DFT results

Compound & Symmetry & System & Theory & Result & experimental value \\
\hline
CuRhMg$_{4}$ & No. 124 & - & r²SCAN & elastic shear modulus 29 GPa; E 75 GPa & - \\
LuCl & P-6m2 & temperature: 300 & Boltzmann equation in r²SCAN & ⟨Γ/ω⟩ (phonon BTE, r2SCAN, 300 K) 4.14 %; relative coherence contribution to the lattice thermal conductivity at 300 K (BTE, r2SCAN) 1.06 % & - \\
Bi$_{4}$Tl$_{15}$K & No. 123 & - & r²SCAN+rVV10 & mean atomic volume 30.4 Å³/atom & - \\
MgSb2Te4 & R-3m & - & HSE06 & calculated lowest direct bandgap 0.77 eV & - \\
Co$_{2}$Fe$_{7}$(01$\bar{1}$2) surface & No. 164 & - & r²SCAN & work function 4.37 eV & - \\
ordered Mg$_{0.375}$Zn$_{0.625}$O & No. 156 & - & HSE06 & ΔE$_{f}$ -1.98 eV atom⁻¹ & - \\
CsKMgBr2Cl2 & Pmc21 & temperature: 300 & Boltzmann equation in PET-MAD, on a structure that the potential relaxed and DFT didn't & relative coherence contribution to the lattice thermal conductivity at 300 K (BTE, machine-learned potential) 40.26 %; fractional four-phonon scattering rate Γ$_{4}$/Γ$_{tot}$ of heat-carrying phonons at 300 K from the Boltzmann transport equation (BTE) using an ML interatomic potential 11.5 %; κ-weighted median phonon MFP (MLIP, BTE, 300 K) 5.7 nm; lattice thermal conductivity along the a axis at 300 K from the Boltzmann transport equation with a machine learning interatomic potential 0.77 W/m·K; b-axis lattice thermal conductivity at 300 K (machine-learned interatomic potential, phonon BTE) 0.36 W/m·K; c-axis phonon thermal conductivity κ$_{ph}$ at T = 300 K (Boltzmann transport equation, MLFF) 0.34 W/m·K & - \\
PtPdAg$_{2}$S$_{4}$ & No. 55 & - & HSE06 & net magnetic moment μ 0.00 μB/atom & - \\
GaNi$_{8}$Co$_{7}$(114) surface & No. 25 & - & r²SCAN & surface formation energy 2.15 J m-2 & - \\
Y$_{2}$Bi$_{12}$O$_{26}$Te$_{6}$S & No. 42 & - & r²SCAN+rVV10 & B$_{0}$ 55 GPa & - \\
Sc$_{7}$O$_{8}$ & No. 225 & - & phonons alone in r²SCAN, at 300 K & mean free path of conduction electrons at 300 K with the r2SCAN meta-GGA 4.4 nm & - \\
C15 Co$_{2}$Gd & - & - & r²SCAN & net magnetic moment μ 1.70 μB/atom & saturation moment per atom 1.6 μB (MgCu2 type) \\
V$_{4}$MgLiN$_{6}$ & No. 182 & - & r²SCAN & mass density 5.20 g/cm3; energy above the lowest-energy combination of other phases 20 meV per atom; crystal binding energy relative to isolated atoms 5.41 eV atom⁻¹; N(E$_{F}$) 0.13 per eV per atom & - \\
MoRaO$_{4}$ & No. 14 & temperature: 300 & r²SCAN+U & lattice thermal conductivity along the most conductive direction at 300 K (BTE, r2SCAN+U) 0.65 W/m·K; average lattice thermal conductivity of the isotopically pure crystal at 300 K (BTE, r2SCAN+U) 0.57 W/m·K; four-phonon contribution to the total scattering rate of heat-carrying phonons at 300 K (BTE, r2SCAN+U) 23.6 %; phonon mean free path at 50% cumulative lattice thermal conductivity at 300 K (BTE, r2SCAN+U) 1.8 nm; BTE-calculated LTC along the a axis at 300 K using r2SCAN+U 0.46 W/m·K; lattice thermal conductivity along the b axis at 300 K (BTE, r2SCAN+U) 0.65 W/m·K & - \\
Cu8Al & I4/mmm & spin-orbit: if heavy & phonons alone in r²SCAN, at 300 K & intrinsic (phonon-limited) resistivity ρ$_{e}$-ph at T = 300 K (r²SCAN plus SOC correction, if any) 3.29 μΩ cm; electron λ$_{mfp}$ (300 K, r2SCAN, any SOC correction applied) 24.3 nm & - \\
Rb6PdGe4Cl24 & C2/m & (001) surface, another cut & r²SCAN+rVV10 & surface formation energy 0.11 J m-2 & - \\